[r²SCAN, from the Fermi surface] Pd5Hg2Pb [P4/mmm]: average Drude plasma frequency = 2.33 eV